With r²SCAN+rVV10, we obtain for ordered Y₃PtTe₁.₅S₀.₅ in No. 12 an ε1 at 633 nm of 6.4 and an imaginary part of the dielectric function at 633 nm of 4.2.